First-principles data

According to GGA-PBEsol, ordered Co2Si0.25Ge0.75 in Pm-3m, No. 221 has a density of 7.936 g/cm³, a mean distance to the nearest neighbour of 2.269 Å, a lattice constant a of 5.315 Å, a mean distance from Si to its 8 nearest neighbours of 2.252 Å and a mean distance from Ge to its 8 nearest neighbours of 2.318 Å.

According to r²SCAN, Ru7Rh in P-6m2 has a density of 12.45 g/cm³, a mean distance to the nearest neighbour of 2.635 Å, a lattice constant a of 2.702 Å, a lattice constant c of 17.10 Å and a mean distance from the Rh site to its 12 nearest neighbours of 2.691 Å.